First-principles data

- rhombohedral TlAsTe$_{2}$ [No. 160]: DFT (PBEsol) formation energy -0.10 eV/atom
- trigonal MgZn$_{5}$S$_{4}$Se$_{2}$ [No. 156]: HSE06 hybrid DFT (remark: doubtful: it includes the strain energy of another functional's geometry) formation energy -0.99 eV/atom
- trigonal In$_{6}$N$_{4}$PAs [No. 156]: PET-OMAD-S (machine-learned potential) formation energy 0.08 eV/atom
- vacancy-ordered double perovskite Cs$_{2}$ZrBr$_{6}$: DFT-LDA formation energy -2.01 eV/atom; vs observed: formation enthalpy -1665 kJ/mol (298 K)
- tetragonal Cs$_{5}$AgBr$_{4}$ [No. 139]: PBEsol+D3(BJ) formation energy -1.55 eV/atom
- trigonal SnMo$_{3}$S$_{6}$Te$_{2}$ [No. 156]: r²SCAN+D3(BJ) formation energy -0.59 eV/atom
- Hg7Se3Te4 [R3m]: HSE06 hybrid DFT formation energy -0.28 eV/atom
- SrPdTe [F-43m]: rVV10 formation energy -1.03 eV/atom
- tetragonal AgIn$_{2}$PSe$_{2}$ [No. 119]: HSE06 hybrid DFT formation energy -0.47 eV/atom
- ScZrRh6 [P4/mmm]: HSE06 hybrid DFT (remark: doubtful: it includes the strain energy of another functional's geometry) formation energy -0.83 eV/atom
- tetragonal Sc$_{4}$N$_{3}$ [No. 139]: r²SCAN+SOC formation energy -1.86 eV/atom
- tetragonal TaIr [No. 123]: RPA@r²SCAN formation energy -0.62 eV/atom
- hexagonal LaRu$_{3}$B$_{2}$ [No. 191]: GAM formation energy -0.35 eV/atom
- monoclinic La$_{2}$InSbTe$_{6}$ [No. 8]: optB86b-vdW (remark: doubtful: it includes the strain energy of another functional's geometry) formation energy -0.79 eV/atom
- hexagonal CoMoN$_{2}$ [No. 194]: DFT-LDA formation energy -0.40 eV/atom
- L12 Ni$_{3}$Co: MACE-MPA-0 (machine-learned potential) formation energy 0.01 eV/atom